Simulation summary

formula  symmetry  case  functional  remark  result
Ti5Rh3 intermetallic  P6_3/mcm, No. 193  neutral rhodium monovacancy, supercell of 32 atoms  r²SCAN  -  N(E) within ~0.4 eV of EF 1.168 states/eV per atom
ZrSeS  Imma, No. 74  -  r²SCAN  -  G_Hill 27.67 GPa; modulus of elasticity (Hill average) 68.11 GPa; energy relative to the composition-weighted average of ZrS2 and ZrSe2 in their Fd-3m forms 1.293 meV/atom; Poisson's ratio (Voigt–Reuss–Hill average) 0.231; polycrystalline P-wave velocity 4.220 km/s; polycrystalline transverse sound velocity 2.497 km/s
Cr4AgZnTe4Se4  Imm2  -  WC  -  calculated band-gap energy 0.00 eV
K2NiF4-type Ca2SiO4  -  silicon-site antimony, substituted fraction x = 1/5  r²SCAN  -  length of lattice vector a 3.675 Å; c-axis lattice parameter 11.74 Å; doped-site bond distance d_avg, averaged over the 6 nearest neighbours 2.036 Å; volume change per atom 7.141 %
strontium calcium palladium oxide SrCaPd2O6  Amm2, No. 38  -  LDA  -  formation enthalpy -1.81 eV/atom
gadolinium sulfide GdS2  P2_1/c, No. 14  sulfur-site bismuth (next to 5 Gd), substituted fraction x = 1/16  PBEsol  -  total spin magnetic moment of the cell 55 Bohr magnetons; highest spin moment of any atom 6.912 Bohr magnetons
MnCoPtAl  F-43m  neutral Al-on-Mn antisite, 32-atom cell, from the pure elements  r²SCAN  -  energy of formation -0.48 eV
BaAgSn  P213  (001) surface, 7.3 Å film  PBEsol  -  mean nearest-neighbor separation 2.872 Å; film thickness (nucleus to nucleus) 5.574 Å; minimum atomic pair distance r_min 2.701 Å
In4AsSb3  I-42m  -  MACE-MPA-0 (machine-learned potential)  -  formation enthalpy -0.14 eV/atom
KNaWO2F4  P4/nmm, No. 129  neutral tungsten antisite on the sodium site, supercell of 36 atoms  HSE06  doubtful  calculated largest spacing between adjacent energy levels near the Fermi level 1.362 eV
CeMo2CSi2  P4/mmm, No. 123  -  r²SCAN  -  N(E) within ~0.4 eV of EF 1.183 states/eV per atom
sodium palladium hydride Na2PdH6  Fm-3m, No. 225  (111)-oriented surface, 16.7 Å thin film  HSE06  -  calculated lowest direct band-gap energy E_dir 4.172 eV
SrAu2Al2 intermetallic  P4/nmm, No. 129  -  PET-MAD-S 1.6 (machine-learned potential)  -  volume per atom 21.2 Å3/atom
In3GaS4Te2  Cm, No. 8  sulfur-site arsenic (site 4 of 4), substituted fraction x = 1/12  EV93  -  N(E) within ~0.4 eV of EF 0.151 states/eV per atom
Ta3W2Mo3 intermetallic  R-3m, No. 166  tantalum-site niobium, substituted fraction x = 1/12  PBEsol  -  substitution energy E_sub 0.13 eV
W3Ru3Pt2 intermetallic  Pmmm, No. 47  neutral platinum antisite on the tungsten site (next to 4 Pt, 4 Ru and 4 W), supercell of 32 atoms  HSE06  -  N(E) within ~0.4 eV of EF 0.422 states/eV per atom
Ir3Zn intermetallic  I4/mmm, No. 139  -  r2SCAN+D3(BJ)  -  N(E) within ~0.2 eV of EF 0.512 states/eV per atom; mean Fermi velocity ⟨vF⟩ 4.989 10⁵ m/s
ScHfCuGa  F-43m  -  r2SCAN+D3(BJ)-ATM  -  N(E) within ~0.4 eV of EF 0.569 states/eV per atom; electron spin polarization in an energy window around EF 2.41 %; highest spin moment of any atom 0.302 Bohr magnetons
ScNiSn intermetallic  -  (100) slab, roughly 10 Å in thickness, outermost Sn sites occupied by In  HSE06  -  workfunction 4.13 eV
TaW3Mo4  Immm  (010) surface, 6.7 Å film  HISS  -  workfunction 4.84 eV
Nb15In  Pm-3m  neutral In-on-Nb antisite (site 3 of 4), 32-atom cell  HSE06  -  N(E) within ~0.4 eV of EF 0.857 states/eV per atom
barium silver bismuth arsenide BaAg2BiAs  P4/nmm, No. 129  -  TM  -  N(E) within ~0.4 eV of EF 0.275 states/eV per atom
hafnium niobium silicide HfNb2Si2  -  (100) slab, approximately 10 Å thick, indexed in the ordered unit cell, with Zr on the outermost Nb sites  vdW-DF-cx  -  N(E) within ~0.2 eV of EF 0.703 states/eV per atom
Ge2Sn2SeTe3  P4mm, No. 99  -  r²SCAN  -  volume per atom 28.8 Å3/atom